CsLi$_{2}$Bi (space group Pmmn, #59) by r2SCAN+rVV10 => enthalpy of formation -0.6 eV atom⁻¹